Within PBE0, Ca6SnSiO2 (space group P4/mmm) is found to have an onset of strong absorption (10 per μm) of 1.168 eV, a reflectance at 589 nm of 31.94 %, a refractive index at 589 nm of 3.123, an extinction coefficient at 589 nm of 1.163, a refractive index at 193 nm of 1.249 and an extinction coefficient at 193 nm of 1.819.
CdPb<sub>2</sub>SSe<sub>2</sub> (space group I4mm) was studied in hybrid DFT (HSE06), where its theoretical smallest direct gap equals 1.330 eV.
Within PBEsol+U, VLa<sub>2</sub>AsO<sub>8</sub> (space group I-4m2) is found to have a volume of 15.1 Å³/atom.
In<sub>4</sub>LaSr<sub>2</sub>Ba (space group I4/mmm) was studied in DFT (PBEsol), where its density of states within about 0.4 eV of the Fermi level equals 0.656 states/eV per atom, its highest zone-centre vibration of the computed cell equals 133.4 cm⁻¹ and its energy of mixing from Sr3LaIn4 and Ba3LaIn4 in the P4/mmm structure equals 1.063 meV/atom.
Within DFT (r2SCAN), AlHf<sub>4</sub>C<sub>2</sub>Sb (space group P-6m2) is found to have a density of states within about 0.4 eV of the Fermi level of 0.348 states/eV per atom.
Ca3Pd2Au7 (space group C2/m) was studied in hybrid DFT (HSE06), where its density of states within about 0.4 eV of the Fermi level equals 0.296 states/eV per atom.
A neutral Au antisite on the Pd site (Au<sub>Pd</sub>) (site 2 of 2) in AuPd<sub>3</sub> (space group I4/mmm) (32 atoms/cell) was studied in DFT (PBEsol), where its density of states within about 0.4 eV of the Fermi level equals 1.415 states/eV per atom.
Within DFT (PBEsol), a neutral Sn antisite on the Te site (Sn<sub>Te</sub>) (site 3 of 4) in Sn<sub>2</sub>GeSeTe<sub>2</sub> (space group P3m1) (48-atom supercell, referenced to the pure elements) (remark: doubtful) is found to have a formation energy of 1.17 eV.
GaIn<sub>2</sub>Ag<sub>9</sub> (space group P4/mmm) was studied in DFT (PBEsol), where its density of states within about 0.4 eV of the Fermi level equals 0.316 states/eV per atom.
Within AK13, Mo substituting for Ge in post-perovskite MgGeO3 (space group Cmcm) (1 in 6) is found to have a net spin moment of the cell of 1.999 μB.
BaPd2Al5 (space group Immm) was studied in MACE-MPA-0 (machine-learned potential), where its formation energy equals -0.60 eV/atom.
Na substituting for W in WRh3 (space group P63/mmc) (1 in 6) was studied in r2SCAN+SOC, where its density of states within about 0.4 eV of the Fermi level equals 0.710 states/eV per atom.
Within HSEsol, hexagonal cesium vanadium trichloride(11-20) (space group P6<sub>3</sub>/mmc) (7.2 Å thick film) (remark: not the ground state) is found to have a theoretical band gap of 2.98 eV.
Within DFT (r2SCAN), a neutral vacancy on the Ag sublattice (V<sub>Ag</sub>) in Sn<sub>3</sub>Ag<sub>2</sub>Ba (space group P6/mmm) (36-atom supercell, referenced to the pure elements) is found to have a formation energy of -0.09 eV.
Within hybrid DFT (HSE06), TlYSSe(11-20) (space group P6<sub>3</sub>mc) (8.0 Å thick film) is found to have a theoretical band gap of 2.74 eV.
Within hybrid DFT (HSE06), Ba4CaTe5 (space group R-3m) is found to have a volume of 41.3 Å³/atom.
Ni<sub>4</sub>Co<sub>2</sub>Zr (space group I4/mmm) was studied in EAM (force field), where its volume equals 12.1 Å³/atom.
Within HSEsol, an ultrathin sheet of Sn<sub>6</sub>ZnMgO<sub>8</sub> is found to have a theoretical band gap of 1.57 eV.
Within DFT (PBEsol), NbSc<sub>2</sub>Si<sub>2</sub> (space group P4/mbm) (remark: without LO-TO splitting) is found to have a highest zone-center phonon frequency of 405 cm-1.
An Ag-on-Co substitution (Ag<sub>Co</sub>) (next to 4 Mn and 8 Ni) in Ni<sub>4</sub>Co<sub>2</sub>FeMn (space group P4/mmm) (site fraction 1/8) was studied in AM05 (remark: doubtful: it includes the strain energy of another functional's geometry), where its substitution energy equals 0.70 eV.
SnFr<sub>2</sub>I<sub>4</sub>(100) (space group I4/mmm) (12.3 Å thick film) was studied in DFT (PBEsol), where its ionization energy equals 4.63 eV.
Within hybrid DFT (HSE06), the (110) surface of Ba3In2Ge4 (space group C2/m) (8.4 Å film) is found to have a theoretical smallest direct gap of 0.335 eV.
4H hexagonal silver was studied in DFT (r2SCAN), where its density of states within about 0.2 eV of the Fermi level equals 0.266 states/eV per atom and its mean Fermi velocity equals 14.21 10⁵ m/s.
Within DFT (PBEsol), a neutral La vacancy (site 2 of 2) in La3Pt2Si4 (space group C2/m) (27-atom cell, from the pure elements) is found to have a formation energy of 4.78 eV.